Simulation summary

| crystal | symmetry | theory | result |
|---|---|---|---|
| Fe2Pd5Pt2 | C2/m | r²SCAN | magnetisation 0.80 T; spin polarisation at Fermi level -48 % |
| ThRu4B4 | I4_1/acd | r²SCAN | bulk modulus 265 GPa |